Calculated properties

## BeCl6SbTl (space group P3, no. 143)
HSE12s results
calculated band gap: 4.70 eV

## Ba2PbF6 (space group Immm), (100) surface, 8.6 Å film
HISS results
calculated band gap: 6.77 eV

## RuIrCu, (101) film, about 10 Å thick, with Rh for the outermost Cu
HSE06 results
calculated band gap: 0.00 eV

## Rb2MgClBr3 (space group Immm), (100) surface, 10.0 Å film
HSE12+SOC results
calculated band gap: 4.96 eV

## TeZr, (110) slab, thickness ≈ 10 Å, Se substituted for the outermost Te
r2SCAN results
calculated band gap: 0.00 eV

## Al5Rh6Ti (space group Cmmm, no. 65), (010) slab, slab thickness = 19.0 Å
HSE06 results
calculated band gap: 0.00 eV

## AuTa (space group P4/mmm, no. 123), (101) slab, slab thickness = 11.8 Å
HSE12s results
calculated band gap: 0.00 eV

## BaSb2Zn2 (space group P-3m1, no. 164), (11-20) slab, slab thickness = 9.1 Å
rMS-RPBEl results
calculated band gap: 0.78 eV

## CuIrPdTi (space group F-43m, no. 216)
r2SCAN results
calculated band gap: 0.00 eV

## GaIn7S3Se5 (space group Pm, no. 6), isolated sheet, thickness 1 layer
HISS results
calculated band gap: 2.80 eV

## Mg3N2 (space group R-3c), (11-20) surface, 10.8 Å film
BEEF-vdW results
calculated band gap: 0.49 eV
expt.: bulk Mg3N2 (anti-bixbyite, Ia-3): band gap = 2.8 eV

## Br3CsMg (space group P63/mmc, no. 194), (10-10) slab, slab thickness = 13.1 Å
r2SCAN results
calculated band gap: 5.03 eV